Simulation summary

atomic H adsorbed on fluorinated hexagonal La2O3(0001), with 15.0 F per nm², 0.83 adsorbates per nm² by r2SCAN+rVV10 (remark: one of several forms of this termination; the surface is metastable, as it has a lower form) -> shortest H-La bond length between adsorbate and surface 2.54 Å, shortest H-O bond length between adsorbate and surface 0.99 Å